Simulation summary

α-cristobalite SiO2(101) with 4.9 single silanols per nm², etch step (*O)2SiF2 + CF2(g) → (*O)SiF2-CF2-*O (CF2 inserting into the Si-O back bond; once the site has reacted with 1 HF), 1.63 nm² cell | rev-vdW-DF2//r2SCAN+rVV10 (remark: not checked against measurements) | binding energy of the reactant on the surface before reaction (negative if bound) -0.38 eV | energy change from the separated reactants to the product -0.94 eV
reduced-density amorphous InGaZnO4 (ρ = 5.24 g cm⁻³), O atom (of a hydroxyl; neighbours Zn at 2.05 Å (which has 5 O), In at 2.15 Å (6 O); H at 0.971 Å; 0.97 Å from the defect) at interstitial H (charge -1; as a hydroxyl; nearest metals Zn at 2.7 Å, In at 2.7 Å, Ga at 3.0 Å, Ga at 3.1 Å and In at 3.2 Å) | r2SCAN ΔSCF (remark: a learned potential made the glass; metals trap two of the electrons, and in HSE06 such forms are almost never as stable as charge +1; includes a lasting rearrangement of the glass; without the cell's charged background, about 0.2 eV higher per unit of positive charge) | O 1s binding energy relative to the average for oxygen in the defect-free film 0.43 eV
amorphous mixed oxide of indium, gallium and zinc in the atomic proportions 4:2:3, O atom (bonded to 3 In and 1 Ga; 3.02 Å from the defect) at interstitial H (charge -1; as a hydroxyl; nearest metals Zn at 2.5 Å, In at 2.5 Å, In at 2.5 Å, In at 2.7 Å and Zn at 2.9 Å) | LAK on r2SCAN geometries (remark: such values missed their lab check; a learned potential made the glass; it may ionize in a larger cell; metals trap two of the electrons, and in HSE06 such forms are almost never as stable as charge +1) | ¹⁷O C_Q 2.00 MHz
Si(111), with one H on each top Si atom, after adsorbing 1.7 HF per nm², removal of one surface atom as SiHF2(g), 1.15 nm² cell | HSE06//r2SCAN+rVV10 (remark: not checked against measurements; a rebuilt layer, which a real surface needn't reach; an upper bound) | minimum removal energy over the sites sampled, any ligands coming from the surface 2.95 eV
a free-standing (011) film of 8 cation layers cut from monoclinic (P21/c) ZrO2, with 1 H2O taken up on each face per 38 Å² cell | one-shot HSE06 on r2SCAN+rVV10 orbitals and geometries (remark: not checked against measurements; sensitive to the arrangement of H) | shift in bulk-based ionization potential from the bare-slab value (averaged over both surfaces) -0.13 eV
the reactant complex of the gas-phase protolysis RhCl3 + HI → RhCl2I + HCl, singlet | PW6B95-D3(BJ)//ωB97X-D3(BJ) (remark: not checked against measurements; a ground state's spin is unsure) | enthalpy minus the summed enthalpies of the isolated reactants, all at 298 K -54.0 kJ mol⁻¹
TiN(100) (clean surface), reaction RuO4 → RuO3* + O* at a full inhibitor layer of acetylacetone (enol) (bound by Hacac → C5H7O2* + ½ H2; 3.4 per nm²), 1.78 nm² cell | r2SCAN+rVV10 (remark: not checked against measurements) | energy of the adsorbed products relative to the separated reactants -3.35 eV
reaction 3/2 RuSi(s) + SiH3Cl(g) → 3/4 Ru2Si3(s) + 1/4 SiCl4(g) + 3/2 H2(g) | RPBE//rev-vdW-DF2 (remark: not checked against measurements) | reaction energy without zero-point or thermal corrections -0.43 eV | Gibbs reaction energy at 200 °C, all gases at 1 bar each -0.73 eV | Gibbs reaction energy at 300 °C, all gases at 1 bar each -0.79 eV | Gibbs reaction energy at 400 °C, all gases at 1 bar each -0.85 eV
SiO2/Si(111), interstitial H (charge +1; 1.2 Å into the amorphous SiO2 from the interface; nearest its centre are H at 0.0 Å, O at 1.0 Å and Si at 2.3 Å) in a stack | PBEsol on HSE06 geometries (remark: atoms' shifts narrowly missed their lab check; one small model of the interface; a lower structure may be missing) | defect-induced Si 2p BE shift in the initial-state approximation (one atom, 3.3 Å from the defect center) 0.46 eV | initial-state O 1s BE shift due to the defect for the atom with the lower of 2 distinct values 3.3 Å from its center 0.44 eV | initial-state O 1s BE shift due to the defect for the atom with the higher of 2 distinct values 3.3 Å from its center 0.99 eV | initial-state O 1s BE shift due to the defect for the atom with the lower of 2 distinct values 3.4 Å from its center 0.57 eV | initial-state O 1s BE shift due to the defect for the atom with the higher of 2 distinct values 3.4 Å from its center 1.03 eV | defect-induced O 1s BE shift in the initial-state approximation (one atom, 3.5 Å from the defect center) 0.49 eV
Sc/Nb co-substituted Pca2₁ HfO2 (Sc on 3.12% of cation sites, Nb on 3.12% of cation sites), stress-free, one quasi-random Hf30ScNbO64 cell, single domain, axis 1 the long one and 3 along the polarization as counted from fluorite | DFT-PBEsol (remark: not checked against measurements) | elastic stiffness coefficient c11 (Voigt notation) 386 GPa | elastic stiffness coefficient c22 (Voigt notation) 396 GPa | elastic stiffness coefficient c33 (Voigt notation) 387 GPa | elastic stiffness coefficient c23 (Voigt notation) 130 GPa | elastic stiffness coefficient c13 (Voigt notation) 116 GPa | elastic stiffness coefficient c12 (Voigt notation) 150 GPa
dimolybdenum nitride [#141], vacancy-assisted Ni migration, on Mo's site, paired with a vacancy of Mo | DFT-r2SCAN | Q_Bader(Ni), lowest-energy state 0.31 e | Ni magnetic moment in the lowest-energy configuration 0.0 μ_B | defect relaxation volume in the ground state -5.2 Å³ | closest Ni-N contact in the lowest-energy structure 1.96 Å
gas-phase reaction PH2(NCO) → PH + HNCO | r2SCAN-D4//PBE0-D3(BJ) (remark: not checked against measurements; the products need a change of spin) | ΔH‡ (298 K), one step 253.6 kJ mol⁻¹